{"compound": "CaMgHg", "space_group": "Pnma", "method": "r2SCAN", "mean atomic volume [Å³ per atom]": 26}
{"compound": "Li5AuN2", "space_group": "P-3m1", "method": "r2SCAN", "mean atomic volume [Å³ per atom]": 11}
{"compound": "Cs2MoSe4", "space_group": "Pnma", "method": "r2SCAN+rVV10", "wavenumber of the lowest optical phonon at the Γ point [1/cm]": 19, "maximum zone-center phonon frequency with LO-TO splitting [1/cm]": 367}
{"compound": "Tl2Ba2O3", "space_group": "I213", "method": "r2SCAN", "crystal density [g/cm^3]": 8.23, "energy relative to competing phases [meV per atom]": -32, "cohesive energy per atom [eV atom⁻¹]": 4.30}
{"compound": "CsPdTlSb2", "space_group": "Cmcm", "method": "r2SCAN+rVV10", "mean atomic volume [Å³ per atom]": 33}
{"compound": "SnI2", "space_group": "C2/m", "method": "optB86b-vdW", "crystal density [g/cm^3]": 5.01, "energy relative to competing phases [meV per atom]": 22, "experimental value": "density = 5.29 g/cm³"}
{"compound": "cerium tantalum nitride", "space_group": "R3c", "method": "Boltzmann equation in PBEsol", "directionally averaged lattice thermal conductivity κ_l at 300 K from the phonon BTE with PBEsol force constants [W/(m K)]": 5.70, "PBEsol κ_ph at T = 300 K including boundary scattering in 20 nm grains [W/(m K)]": 2.60}
{"compound": "Ca3SbAs", "space_group": "R-3", "method": "G0W0 with spin-orbit coupling", "calculated E_gap [eV]": 2.1}
{"compound": "ThZnGe", "space_group": "P63/mmc", "method": "phonons alone in r2SCAN, at 300 K", "electron mean free path λ at 300 K (r2SCAN) [nm]": 15.9}
{"compound": "Ti2Cu2Ga", "space_group": "P4/mbm", "method": "r2SCAN", "ΔH_f [eV atom⁻¹]": -0.2}
{"compound": "thorium nitride iodide", "space_group": "P4/nmm", "method": "r2SCAN", "electronic contribution to the dielectric constant from r2SCAN": 5.70}
{"compound": "Li4PdPt3", "space_group": "P-6m2", "method": "r2SCAN", "hyperbolic bandwidth [eV]": 1.48, "chroma C*": 4, "L* value": 81, "CIE a*": 0.00, "b* component in CIE L*a*b* color space": 4, "minimum plasma energy over polarizations [eV]": 3.33}
{"compound": "Cs2Ag3I7", "space_group": "Pm", "method": "r2SCAN+rVV10 with independent particles and HSE06's gap, at long wavelengths", "zero-frequency birefringence at the independent-particle level": 0.688, "static refractive index in the independent-particle approximation": 2.23}
{"compound": "Cs3Nb2Cl15", "space_group": "P321", "method": "HSE06", "calculated E_g (direct) [eV]": 2.45}
{"compound": "Mg5Ga3", "space_group": "I4/mcm", "method": "r2SCAN", "fraction of incident solar radiation absorbed by a flat surface [%]": 21, "quasi-static Q_LSPR (−ε_1/ε_2) at 633 nm": 1.26, "reflectivity at 633 nm [%]": 79, "visible light transmission (VLT) at 10 nm film thickness [%]": 18, "reflectance difference between polarizations at 633 nm [points]": 2, "intermediate-to-maximum principal plasma frequency ratio": 0.99}
{"compound": "AuRhS2", "space_group": "C2/m", "method": "r2SCAN", "ε_s": 19}
{"compound": "TlFeO2", "space_group": "I-42d", "method": "r2SCAN+rVV10", "electron DOS mass [mₑ]": 2.97, "minimum directional electron effective mass [mₑ]": 0.65, "electron effective mass in the heaviest direction [mₑ]": 3.22, "vertical energy gap from the conduction band edge to the next band up [eV]": 0.46, "DOS effective mass m_d* for holes [mₑ]": 5.43, "minimum eigenvalue of the hole effective-mass tensor [mₑ]": 1.36}
{"compound": "Tl2SnBr2F4", "space_group": "C2/m", "method": "r2SCAN+rVV10", "highest Γ-point phonon frequency without LO–TO splitting [1/cm]": 519, "phonon frequency ω of the strongest Raman-active mode with 120 < ω < 400 cm⁻¹ [1/cm]": 175, "Raman scattering efficiency of the strongest peak in the 120–400 cm⁻¹ range [10⁻⁹ per cm and steradian]": 137.8, "total Raman dS/dΩ (non-LO modes, 120–400 cm⁻¹) [10⁻⁹ per cm and steradian]": 245.2, "fraction of the full spectrum's integrated Raman intensity due to the strongest line from 120 to 400 cm⁻¹ [%]": 26}
{"compound": "RbW3O9", "space_group": "P6/mmm", "method": "r2SCAN, from the Fermi surface", "average plasma frequency ω_p [eV]": 3.58}
{"compound": "NaSnP", "space_group": "P63mc", "method": "r2SCAN", "electronic contribution to the dielectric constant from r2SCAN": 8.99}
{"compound": "AuTeI", "space_group": "P21/c", "method": "r2SCAN+rVV10", "magnetization M [μ_B/atom]": 0.0}
{"compound": "HfTcH", "space_group": "P4/mmm", "method": "PBEsol", "ΔH_f [eV atom⁻¹]": -0.4}
{"compound": "DyZnSn", "space_group": "P63/mmc", "method": "r2SCAN", "crystal density [g/cm^3]": 8.36, "energy relative to competing phases [meV per atom]": -64, "electronic density of states at the Fermi level N(E_F) [per eV per atom]": 0.15}
{"compound": "RaGa2H", "space_group": "P3m1", "method": "r2SCAN+rVV10", "magnetization M [μ_B/atom]": 0.0}